Computed values

Task: estimate the r2SCAN+rVV10 result for benzotriazole adsorbed on α-cristobalite SiO2(101) with 4.9 single silanols per nm² (coverage 0.61 per nm², intact).
Answer: E_def,surf 0.32 eV, adsorbate deformation energy 0.05 eV, adsorbate-surface interaction energy E_int at the adsorbed geometry -1.50 eV and adsorption energy contribution from nonlocal vdW correlation -0.32 eV

Q: What does r2SCAN+rVV10 give for pyrrolidine adsorbed on bare Cu(111) (associative (non-dissociative) adsorption at 1.14 nm⁻²)?
A: The E_def,surf is 0.10 eV, the adsorbate deformation energy is 0.03 eV, the adsorbate-surface interaction energy E_int at the adsorbed geometry is -1.37 eV and the adsorption energy contribution from nonlocal vdW correlation is -0.44 eV.